DFT results

| crystal | symmetry | system | theory | E_vac − E_F [eV] |
|---|---|---|---|---|
| C₄Sc₃ | P4/m | (110) slab | r2SCAN | 3.20 |
| Fe2CoRh | P4/mmm | (103) surface | r2SCAN | 4.49 |
| Ti3W | Fm-3m | (111) surface | r2SCAN | 3.65 |
| Hf₂MgN₃ | C2/m | (131) slab | r2SCAN | 2.04 |
| NdNi₂Sb₂ | I4/mmm | (116) slab, spin polarization neglected | r2SCAN | 3.89 |
| NaPd3Hg5 | Aem2 | (010) surface | r2SCAN | 3.67 |
| B₆Re₂Ru | Cmcm | (110) slab | r2SCAN | 5.03 |
| Ag₃Mn | P4/nmm | (110) slab | r2SCAN | 4.11 |
| Pd4ZnAl3 | P4/mmm | (103) surface | r2SCAN | 4.64 |
| Fe3Ni | Pm-3n | (110) surface | r2SCAN | 3.94 |
| Al₂CuRe | P4/mmm | (211) slab | r2SCAN | 4.54 |
| Ge₂Mg₂PdZn | P4̄m2 | (001) slab | r2SCAN | 4.05 |
| Si₁₀Ta₂W₃ | C2/m | (201) slab | r2SCAN | 4.41 |
| Hf5Ir3B | P63/mcm | (10-11) surface | PBEsol | 3.75 |
| Cu₃H₂ | R3̄c | (101̄7) slab | r2SCAN | 4.67 |
| Ti3Mo | Immm | (103) surface | r2SCAN | 3.59 |